Calculated properties

4-formula-unit perovskite SrTiO3 cell containing 1 Mg and 2 Nb in place of Ti atoms, most stable of the configurations tested, unstressed, P1 space group by r²SCAN+rVV10 (remark: not checked against measurements) => VBM O fraction 0.97, Ti contribution to the conduction band minimum 0.53, Nb contribution to the conduction band minimum 0.36, O contribution to the conduction band minimum 0.09